DFT results

With HSE06@PBE, we obtain for a sheet of Janus SnSSe (3 ML) (remark: doubtful) an ionization potential of 6.11 eV.

Calculations on rhombohedral NaNCO(112̄0) in R3m, No. 160 (8.6 Å slab) with PBEsol yield an ionization potential of 6.13 eV.

With WC, we obtain for zinc blende SiGe(110) in F4̄3m, No. 216 (9.9 Å slab, dangling bonds saturated with H) an ionization potential of 4.50 eV.

With PBEsol, we obtain for CsNiCl3-type CsCdBr₃(101̄0) (13.2 Å slab) an ionization potential of 5.75 eV.